Computed values

Compound; System; Functional; Remark; D(0 K) [eV]
gas-phase dissociation Ta(tBu)F4⁻ → Ta(tBu)F3 + F⁻; -; ωB97M-V//ωB97X-D3(BJ); not checked against measurements; 3.77
the gas-phase dissociation CH3CF2CH3⁺ → CH3CF2 + CH3⁺; parent molecule: 2,2-difluoropropane; ωB97M-V//ωB97X-D3(BJ); not checked against measurements; 2.76
the gas-phase dissociation SnHI⁻ → SnI⁻ + H; -; ωB97M-V//ωB97X-D3(BJ); not checked against measurements; 2.59
the gas-phase dissociation CHF2CHF⁺ → C2HF3⁺ + H; parent molecule: 1,2,2-trifluoroethyl radical; ωB97M-V//ωB97X-D3(BJ); not checked against measurements; 2.47